Zr2Rh contact to CdS(0001) | r2SCAN with HSE06 band edges (remark: this method failed its lab check) | electron barrier: -0.41 eV | hole barrier: 2.58 eV